r²SCAN+rVV10 gives K4Pu3ZrSe8 (R-3m) a principal EFG component Vzz at the Zr site of -0.92 ×10²¹ V/m², an EFG asymmetry (Zr) of 0.00, a Zr NQCC (absolute value) of 3.91 MHz and a highest nuclear quadrupole resonance frequency of zirconium of 1.17 MHz.

r²SCAN+rVV10 gives TlAg2AlSe4 (I-4) a principal EFG component Vzz at the Tl site of -2.64 ×10²¹ V/m², an EFG asymmetry (Tl) of 0.00, a principal EFG component Vzz at the Al site of 0.24 ×10²¹ V/m², an EFG asymmetry (Al) of 0.00, an Al NQCC (absolute value) of 0.862 MHz and a highest nuclear quadrupole resonance frequency of aluminum of 0.259 MHz.

r2SCAN gives C2 P1 Sn1 Zr4 (P-6m2) a principal EFG component Vzz at the Sn site of -33.1 ×10²¹ V/m², an EFG asymmetry (Sn) of 0.00, a principal EFG component Vzz at the C site of 0.18 ×10²¹ V/m², an EFG asymmetry (C) of 0.00, a principal EFG component Vzz at the P site of -0.60 ×10²¹ V/m² and an EFG asymmetry (P) of 0.00.

r2SCAN predicts that Ca3AuN (Pm-3m) has a principal EFG component Vzz at the Ca site of -10.4 ×10²¹ V/m², an EFG asymmetry (Ca) of 0.00, a Ca NQCC (absolute value) of 10.2 MHz, a highest nuclear quadrupole resonance frequency of calcium of 2.19 MHz, a principal EFG component Vzz at the Au site of 0.00 ×10²¹ V/m² and a principal EFG component Vzz at the N site of 0.00 ×10²¹ V/m².

r²SCAN+rVV10 predicts that intermetallic Ba2InBi4 (I4/mmm) has a principal EFG component Vzz at the Ba site of 3.62 ×10²¹ V/m², an EFG asymmetry (Ba) of 0.93, a Ba NQCC (absolute value) of 20.6 MHz, a highest nuclear quadrupole resonance frequency of barium of 11.7 MHz, a principal EFG component Vzz at the In site of 4.32 ×10²¹ V/m² and an EFG asymmetry (In) of 0.00.

r2SCAN gives the strontium tin silicide Sr4SnSi3 (Pmm2) a principal EFG component Vzz at the Sn site of -18.1 ×10²¹ V/m² and an EFG asymmetry (Sn) of 0.57.

r2SCAN gives Al1 Cu1 Ge1 Se4 (I-4) a principal EFG component Vzz at the Cu site of 1.59 ×10²¹ V/m², an EFG asymmetry (Cu) of 0.00, a Cu NQCC (absolute value) of 8.45 MHz, a highest nuclear quadrupole resonance frequency of copper of 4.23 MHz, a principal EFG component Vzz at the Al site of 0.125 ×10²¹ V/m² and an EFG asymmetry (Al) of 0.00.

r2SCAN gives Ag1 As1 O8 S2 (R-3) a principal EFG component Vzz at the S site of -3.00 ×10²¹ V/m², an EFG asymmetry (S) of 0.00, a S NQCC (absolute value) of 5.04 MHz and a highest nuclear quadrupole resonance frequency of sulfur of 2.52 MHz.